Computed values

crystal	system	method	remark	electron affinity [eV]
MoSTe	2D slab, +1% in-plane biaxial strain	HSE06@PBE	doubtful	3.10